DFT results

formula & method & elastic stiffness constant C44 [GPa] & direction-averaged Drude plasma frequency [eV] & bulk resistivity × MFP, directional mean [10⁻¹⁶ Ω m²] & Poisson's ratio (Hill) & longitudinal wave velocity of the polycrystalline aggregate [km/s] & polycrystalline shear wave velocity [km/s] & lab value \\
\hline
cubic CNb & DFT-PBEsol & 174.1 & 7.591 & 7.058 & 0.227 & 8.770 & 5.215 & C44 = 150 GPa (rock salt, single crystal), Poisson's ratio = 0.21 (fcc) \\